Calculated properties

DFT-HSE06 predicts that an O vacancy near the interface of amorphous SiO2 on amorphous InGaZnO4 (6.3 Å into the amorphous InGaZnO4 from interface 2) (remark: one site in one model; one charge is only metastable; the glass itself may hold the carrier; an unsure charge correction; a lower structure may be missing; this method missed its lab check) has a thermodynamic transition level ε(+2/0) relative to the valence band maximum of amorphous InGaZnO4 of 3.09 eV.